Simulation summary

## CdZnSeTe (P3m1), +1.5% biaxial strain in the (10-10) plane
HSE06 results
remark: doubtful: it includes the strain energy of another functional's geometry
E_strain: 5.950 meV per atom

## monoclinic Al4 In2 N1 P5 (Cm), +0.75% axial strain in the [100] direction
PBEsol results
E_strain: 0.421 meV per atom
σ (uniaxial, tension positive): 0.908 GPa

## Mg5Zn2O7 (C2/m), +4.5% uniaxial strain along [010]
MACE-MPA-0+D3(BJ) (machine-learned potential) results
E_strain: 11.11 meV per atom
σ (uniaxial, tension positive): 7.771 GPa

## Mg2ZrTiS6 (R3), -3% uniaxial strain along [11-20], other dimensions held
PBE results
E_strain: 7.145 meV per atom
σ (uniaxial, tension positive): -3.815 GPa

## orthorhombic S1 Se3 W2 (Pmn21), +1.8% shear deformation between [100] and [010]
rev-vdW-DF2 results
E_strain: 0.333 meV per atom
tangential stress: 0.304 GPa

## Co2CuAl2 (R-3m), -2.4% biaxial strain in the (0001) plane
PET-OMat-S (machine-learned potential) results
E_strain: 12.43 meV per atom
average in-plane stress (tensile positive): -6.776 GPa

## HgZnSn2O6 (R3), +1.2% biaxial strain in the (0001) plane
PET-OMAD-S (machine-learned potential) results
E_strain: 3.408 meV per atom
average in-plane stress (tensile positive): 3.610 GPa

## ZnHfO3 (R3c), +4.5% shear strain between [11-20] and [0001]
PET-MAD-S 1.6 (machine-learned potential) results
E_strain: 6.134 meV per atom
tangential stress: 3.766 GPa

## rutile ZnF2 (P42/mnm), +1.5% shear strain between [001] and [100]
PET-MAD-S 1.6+D3(BJ) (machine-learned potential) results
E_strain: 0.300 meV per atom
tangential stress: 0.555 GPa

## rhombohedral In1 Na1 S2 (R-3m), biaxially strained by +3% in the (0001) plane, cell otherwise fixed
PET-MAD-S 1.6 (machine-learned potential) results
E_strain: 16.59 meV per atom
average in-plane stress (tensile positive): 3.970 GPa

## monoclinic Mo1 Pt4 Ru1 Si6 (Pm), +2.25% shear deformation between [010] and [001]
PET-OMat-S (machine-learned potential) results
E_strain: 2.554 meV per atom
tangential stress: 2.466 GPa

## GeSi3O8 (C2), +3% biaxial strain in the (001) plane
PET-MAD-S 1.6 (machine-learned potential) results
E_strain: 4.430 meV per atom
average in-plane stress (tensile positive): 1.580 GPa

## monoclinic Co1 Ge1 Mn1 Si1 (P21), under biaxial strain of +1% in the (001) plane
MACE-MPA-0 (machine-learned potential) results
E_strain: 2.137 meV per atom
average in-plane stress (tensile positive): 2.815 GPa

## Hf3Zr3N4 (C2/m), +1.5% uniaxial strain along [001]
PET-OMAD-S (machine-learned potential) results
E_strain: 2.763 meV per atom
σ (uniaxial, tension positive): 4.197 GPa

## cubic Hg1 Li1 P1 (F-43m), under biaxial strain of +2% in the (111) plane
PET-MAD-S 1.6+D3(BJ) (machine-learned potential) results
E_strain: 5.723 meV per atom
average in-plane stress (tensile positive): 2.378 GPa

## Bi1 S1 Sc1 Te2, two-dimensional crystal, in-plane strain: +3%, biaxial
r2SCAN results
E_strain: 13.57 meV per atom
average in-plane stress (tensile positive): 2.398 N/m

## WTeMo2O12 (P4), -2.25% biaxial strain in the (100) plane
PET-OMat-S (machine-learned potential) results
E_strain: 12.93 meV per atom
average in-plane stress (tensile positive): -7.076 GPa

## monoclinic In1 N5 Sc4 (C2/m), +2% axial strain in the [100] direction
PBEsol results
E_strain: 5.006 meV per atom
σ (uniaxial, tension positive): 7.190 GPa

## TiSnS4 (I-4), +3% uniaxial strain along [001]
LDA results
E_strain: 1.751 meV per atom
σ (uniaxial, tension positive): 0.836 GPa

## hexagonal Cu3 Ge1 (P-6m2), under biaxial strain of -1.5% in the (0001) plane
PET-OMat-S (machine-learned potential) results
E_strain: 2.506 meV per atom
average in-plane stress (tensile positive): -2.000 GPa

## orthorhombic Cr2 Se1 Te1 (Amm2), under biaxial strain of -2.25% in the (100) plane
MACE-MPA-0 (machine-learned potential) results
E_strain: 6.543 meV per atom
average in-plane stress (tensile positive): -2.139 GPa

## hexagonal Al1 Au2 Mg1 (P63/mmc), [0001] axis strained by -3%, remaining dimensions unchanged
EAM (force field) results
E_strain: 9.265 meV per atom
σ (uniaxial, tension positive): -5.475 GPa

## cubic Ca3 F8 Sr1 (Pm-3m), +1% axial strain in the [111] direction
MACE-MPA-0 (machine-learned potential) results
E_strain: 0.329 meV per atom
σ (uniaxial, tension positive): 0.703 GPa

## monoclinic Al1 Ga5 P6 (Cm), under biaxial strain of +3% in the (001) plane
GFN1-xTB (tight binding) results
E_strain: 14.77 meV per atom
average in-plane stress (tensile positive): 3.406 GPa